crystal; symmetry; case; theory; result
orthorhombic Mn6AlGa2Si3; #71; -; PBEsol+DMFT; "largest long-lived d-shell local moment in the paramagnetic state 1.927 μ_B; maximum equal-time d-shell moment 2.556 μ_B"
tetragonal Ni2P; #140; at 8 GPa; PBEsol+DMFT; "largest long-lived d-shell local moment in the paramagnetic state 0.054 μ_B; maximum equal-time d-shell moment 0.969 μ_B; quasiparticle mass renormalisation 1.235"
hexagonal MoW3S8; #187; -; PBEsol+DMFT; "largest long-lived d-shell local moment in the paramagnetic state 0.000 μ_B; maximum equal-time d-shell moment 1.718 μ_B"
cubic Mo6PtIr; #200; -; PBEsol+DMFT; "largest long-lived d-shell local moment in the paramagnetic state 0.117 μ_B; maximum equal-time d-shell moment 1.770 μ_B; quasiparticle mass renormalisation 1.123"
monoclinic Ru2Co2Ni; #10; biaxial ε∥ = -3%, (001) plane; PBEsol+DMFT; "largest long-lived d-shell local moment in the paramagnetic state 1.005 μ_B; maximum equal-time d-shell moment 1.680 μ_B; quasiparticle mass renormalisation 2.144"
In2CuGa3O6; C2/m; -3% biaxial strain in the (001) plane; PBEsol+DMFT; "largest long-lived d-shell local moment in the paramagnetic state 0.014 μ_B; maximum equal-time d-shell moment 0.308 μ_B; quasiparticle mass renormalisation 1.001"
orthorhombic ScTiW; #74; -; PBEsol+DMFT; "largest long-lived d-shell local moment in the paramagnetic state 0.298 μ_B; maximum equal-time d-shell moment 1.654 μ_B; quasiparticle mass renormalisation 1.102"
rhombohedral Ba2Rh2Zn; #166; biaxial ε∥ = -1.6%, (0001) plane; PBEsol+DMFT; "largest long-lived d-shell local moment in the paramagnetic state 0.072 μ_B; maximum equal-time d-shell moment 1.055 μ_B; quasiparticle mass renormalisation 1.084"
monoclinic Co2InGe2; #12; -; PBEsol+DMFT; "largest long-lived d-shell local moment in the paramagnetic state 0.113 μ_B; maximum equal-time d-shell moment 1.359 μ_B; quasiparticle mass renormalisation 1.359"
hexagonal FeNiP; #189; +1.8% [11-20]/[0001] shear strain; PBEsol+DMFT; "largest long-lived d-shell local moment in the paramagnetic state 1.165 μ_B; maximum equal-time d-shell moment 2.029 μ_B; quasiparticle mass renormalisation 2.761"
orthorhombic Mn3FeNi2Al6; #65; -; PBEsol+DMFT; "largest long-lived d-shell local moment in the paramagnetic state 2.233 μ_B; maximum equal-time d-shell moment 2.727 μ_B"
B2 RhIn; -; biaxial ε∥ = -2%, (001) plane; PBEsol+DMFT; "largest long-lived d-shell local moment in the paramagnetic state 0.038 μ_B; maximum equal-time d-shell moment 1.139 μ_B; quasiparticle mass renormalisation 1.113"